Al$_{3}$Ti (space group #139), unsupported (001) film with a thickness of 1.93 nm, made, D022 structure, 9 atomic layers, both faces Al-terminated by DFT (r2SCAN) (remark: this method missed its lab check on elements' work functions) -> work function Φ 4.19 eV
gas-phase reaction Si(OCH3)3(CH2CH2CH3) + SiH3OH → Si(OCH3)2(OSiH3)(CH2CH2CH3) + CH3OH, second reactant: a molecular model of a lone silanol, in its smallest model; surface modeled: silica by transition-state theory with Eckart tunneling on PBE0-D3(BJ)//ωB97X-D3(BJ) (remark: not checked against measurements) -> common logarithm of the high-pressure limiting rate coefficient in cm³ molecule⁻¹ s⁻¹ at 100 °C -26.3, common logarithm of the high-pressure limiting rate coefficient in cm³ molecule⁻¹ s⁻¹ at 200 °C -24.2, common logarithm of the high-pressure limiting rate coefficient in cm³ molecule⁻¹ s⁻¹ at 300 °C -22.7, common logarithm of the high-pressure limiting rate coefficient in cm³ molecule⁻¹ s⁻¹ at 400 °C -21.7
diffusion of the Al vacancy along the coincidence interface of NiAl(110) with two sheets of graphene, matched at 9:20 surface cells, rotated by 30°, graphene strained by 0.8% and -1.2% by r2SCAN+rVV10 (remark: the same calculation in r2SCAN missed its lab check; an idealized interface) -> migration activation energy E$_{a}$,m parallel to [001] 1.56 eV, migration activation energy E$_{a}$,m parallel to [1$\bar{1}$0] 1.79 eV, lowest-direction migration energy relative to bulk -0.51 eV, migration barrier in the easiest direction minus the bulk's, plus the segregation energy -0.37 eV
gas-phase ligand exchange Ir(acac)(CO)2 + Zn(C2H5)2 → Ir(C2H5)(CO)2 + Zn(C2H5)(acac), acac: acetylacetonate by PW6B95-D3(BJ)//ωB97X-D3(BJ) (remark: not checked against measurements; DFT didn't confirm the whole path; part of the path wasn't followed, so the barrier may be higher) -> enthalpy of activation at 298 K measured from the separated reactants along the singlet path 23.3 kJ mol⁻¹